compound, space group, method, cell volume per atom [Å3/atom]
W6Pb2GeP3, "Cmm2, No. 35", PET-OMAD-S (machine-learned potential), 17